Computed values

Ti3MoC3N (R3m)
functional: PET-OMat-S (machine-learned potential)
remark: without LO-TO splitting
highest-frequency Γ mode without LO–TO splitting: 686 cm⁻¹